First-principles data

We ran GGA-PBEsol on Ge diffusion along the coincidence interface of Ir(111) with O-terminated α-quartz SiO2(0001) (matched at 13:4 surface cells, rotated by 13.9°, SiO2 strained by -0.4% and -0.4%) (remark: the same calculation in r2SCAN missed its lab check; an idealized interface) and found that its activation energy for migration of the Ge–vacancy pair on Ir sites along [-101] is 2.70 eV and its activation energy for migration of the Ge–vacancy pair on Ir sites along [1-21] is 2.70 eV.